crystal; symmetry; system; functional; remark; result
barium tin oxide Ba6SnO8; Fm-3m, cubic; -3% isotropic strain within the (001) plane; DFT (r2SCAN); -; calculated direct gap Eg,dir 1.777 eV
magnesium mercury cadmium telluride MgHgCdTe3; P3m1, trigonal; -; DFT (LDA); doubtful: it includes the strain energy of another functional's geometry; E_f -0.43 eV atom⁻¹
Sn2Al2AgLiSe8; Imm2, orthorhombic; uniaxial strain ε = +1.5% along [001]; DFT (r2SCAN); -; cell volume per atom 23.7 Å³/atom
In3BP4; R3m, rhombohedral; -; DFT-PBEsol; -; calculated band gap 0.00 eV
Sr2PtCd intermetallic; R3m, rhombohedral; -; PET-MAD-S 1.6 (machine-learned potential); without LO-TO splitting; maximum zone-center phonon frequency (no LO-TO splitting) 165 1/cm
MnFeGa; Pnma; -; DFT-PBEsol; without LO-TO splitting; maximum zone-center phonon frequency (no LO-TO splitting) 297 1/cm
Sr3Bi2Se4Te2; R-3m; on the lattice of Sr3Bi2S4Te2; r2SCAN+D3(BJ); -; calculated direct gap Eg,dir 1.000 eV
MoFeIrPb intermetallic; R3m, rhombohedral; using the MoFeIrGe cell parameters; DFT-PBEsol; -; "mean nearest-neighbor separation 2.595 Å; Pb-site bond length averaged over the 8 nearest neighbours 2.599 Å"
TiZrHfSiSe8; I-4, tetragonal; -; hybrid DFT (HSE06); doubtful; calculated direct gap Eg,dir 0.747 eV
ordered Zr0.5Ti0.5PdSi; R3m, rhombohedral; -; LDA (VWN); -; calculated direct gap Eg,dir 1.196 eV
K2TiBr4I2; C2/m; -; DFT (r2SCAN); -; cell volume per atom 34.9 Å³/atom
vanadium telluride VTe2; P63mc, hexagonal; -; rev-vdW-DF2; -; "a-axis lattice constant 3.583 Å; c-axis length 13.57 Å; volumetric mass density 6.738 g/cm3; mean nearest-neighbor separation 2.695 Å; shortest bond length from Te to its first coordination sphere 2.694 Å; d_max from Te to its first coordination shell 2.697 Å"